First-principles data

formula & space group & system & theory & strain-induced change in total energy [meV/atom] & σ (uniaxial, tension positive) [GPa] \\
\hline
CuSb4AlTe8 & C2/m & +1% uniaxial strain along [010] & LDA & 0.451 & 0.471 \\